Calculated properties

compound, symmetry, case, functional, remark, result
KLaTi₂O₆, "P4/mmm, #123", -, PET-MAD-S 1.6 (machine-learned potential), doubtful, ΔE vs. Amm2 order 15.87 meV atom⁻¹
CaFe₂P₂, "I4/mmm, #139", on the lattice of BaFe2P2, DFT-PBEsol, -, ρ × λ parallel to the c axis 31.61 10⁻¹⁶ Ω m²